Simulation summary

## cubic Ag3Pt [Pm-3m, cubic]
SevenNet-l3i5 (machine-learned potential) results
formation energy: 0.01 eV/atom